Computed values

At the SCAN+rVV10 level, monoclinic S3 Se1 Ti1 Zr1 [Cm, monoclinic] (remark: doubtful: it includes the strain energy of another functional's geometry) shows a ΔHf of -1.61 eV atom⁻¹.

At the MACE-MPA-0+D3(BJ) (machine-learned potential) level, monoclinic K1 Li1 O4 Zn3 [Cm, monoclinic] shows a ΔHf of -1.67 eV atom⁻¹.